When Zn-substituted InAs (F-43m, 3.12% Zn occupancy on the In site, 5.6×10²⁰ cm⁻³) (periodic dopant array, charge state q = 0, cell fixed to the undoped r2SCAN+rVV10 lattice, no SOC) is calculated with LAK on r2SCAN geometries (remark: not checked against measurements), the Fermi level below the valence band edge is 0.172 eV and the Fermi level below the conduction band edge is 0.758 eV.
We ran TASK on r2SCAN+rVV10 geometries on As-substituted 2H-WS2 (P63/mmc, 2.08% of S replaced, N_As = 7.7×10²⁰ cm⁻³) (non-SOC calculation, bulk layered phase, ordered array of charge-neutral dopants, undoped lattice constants from r2SCAN+rVV10) (remark: not checked against measurements) and found that its Fermi level below the valence band edge is 0.419 eV and its Fermi level below the conduction band edge is 1.719 eV.
We ran HSE06 on r2SCAN geometries on Tl-doped Si (Fd-3m, 3.12 at.% substitutional Tl, 1.5×10²¹ cm⁻³) (regularly spaced neutral dopants, constrained to the pristine r2SCAN cell, no SO coupling) (remark: not checked against measurements) and found that its Fermi level below the valence band edge (undoped host with as many holes in jellium) is 0.397 eV.
When Ga-substituted SiGe (F-43m, 3.7% Ga occupancy on the Si site, 8.7×10²⁰ cm⁻³) (ordered alloy, periodically repeated neutral dopants, lattice constants fixed at the undoped r2SCAN values, no SOC) is calculated with TASK on r2SCAN geometries (remark: not checked against measurements), the Fermi level below the valence band edge is 0.361 eV and the Fermi level below the conduction band edge is 1.381 eV.
When heavily Ga-doped Si3Ge (P-4m2) with 2.08% substitution on the Si sublattice (7.5×10²⁰ cm⁻³) (ordered alloy, periodic array of neutral dopants, site beside 2 Si and 2 Ge, at the undoped r2SCAN lattice, site symmetry mm2, no spin-orbit coupling) is calculated with LAK on r2SCAN geometries (remark: not checked against measurements; another form is close in energy, and other methods may prefer it), the Fermi level below the valence band edge (undoped host with as many holes in rigid bands) is 0.279 eV and the density of states at the Fermi level (undoped host with as many holes in rigid bands) is 4.5e+21 per eV per cm³.
We ran LAK on r2SCAN geometries on Mg-substituted GaAs (F-43m, 3.12% Mg occupancy on the Ga site, 6.9×10²⁰ cm⁻³) (regularly spaced neutral dopants, constrained to the pristine r2SCAN cell, no SO coupling) (remark: not checked against measurements) and found that its Fermi level below the valence band edge (undoped host with as many holes in jellium) is 0.221 eV.
We ran TASK on r2SCAN geometries on P63mc 4H-SiC with 2.08% B occupancy of the C sublattice (1.0×10²¹ cm⁻³) (charge-neutral periodic doping, quasicubic site bonded to 4 silicon atoms, cell fixed to the undoped r2SCAN lattice, dopant site symmetry 3m, no spin-orbit interaction) (remark: not checked against measurements; another form is close in energy, and other methods may prefer it) and found that its Fermi level below the valence band edge (undoped host with as many holes in jellium) is 0.167 eV.
We ran LAK on r2SCAN geometries on Cd-substituted InAs (F-43m, 3.12% Cd occupancy on the In site, 5.6×10²⁰ cm⁻³) (periodic dopant array, charge state q = 0, cell fixed to the undoped r2SCAN+rVV10 lattice, no SOC) (remark: not checked against measurements) and found that its Fermi level below the valence band edge is 0.168 eV and its Fermi level below the conduction band edge is 0.746 eV.
We ran r2SCAN on r2SCAN+rVV10 geometries on As-substituted 2H-MoTe2 (P63/mmc, 2.08% of Te replaced, N_As = 5.4×10²⁰ cm⁻³) (non-SOC calculation, bulk layered phase, ordered array of charge-neutral dopants, undoped lattice constants from r2SCAN+rVV10) (remark: not checked against measurements; the sampled k-points may miss some valleys) and found that its Fermi level below the valence band edge is 0.091 eV and its Fermi level below the conduction band edge is 0.870 eV.
When SiGe:In (F-43m, [In] = 1.5×10²¹ cm⁻³, 6.25% of the Si sublattice) (ordered alloy, periodically repeated neutral dopants, lattice constants fixed at the undoped r2SCAN values, no SOC) is calculated with r²SCAN (remark: not checked against measurements), the Fermi level below the valence band edge (undoped host with as many holes in jellium) is 0.448 eV.
We ran TASK on r2SCAN geometries on B-substituted SiGe (F-43m, 0.926% B occupancy on the Si site, 2.2×10²⁰ cm⁻³) (ordered alloy, periodically repeated neutral dopants, lattice constants fixed at the undoped r2SCAN values, no SOC) (remark: not checked against measurements) and found that its Fermi level below the valence band edge (undoped host with as many holes in jellium) is 0.153 eV.
We ran r2SCAN on r2SCAN+rVV10 geometries on P-substituted 2H-MoS2 (P63/mmc, 1% of S replaced, N_P = 3.7×10²⁰ cm⁻³) (non-SOC calculation, bulk layered phase, ordered array of charge-neutral dopants, undoped lattice constants from r2SCAN+rVV10) (remark: not checked against measurements) and found that its Fermi level below the valence band edge is 0.217 eV and its Fermi level below the conduction band edge is 1.210 eV.